DFT results

Calculations on grain-boundary Si in fcc Cu (Σ27 symmetric tilt, (115) plane, [1-10] axis) (one solute per 1.00 nm² of boundary area) with DFT (r2SCAN) (remark: not checked against measurements) yield a solute segregation energy at the as-cleaved fracture surface, no redistribution to more stable sites, relative to a substitutional site in bulk Cu (negative means attraction to the surface) of -0.25 eV.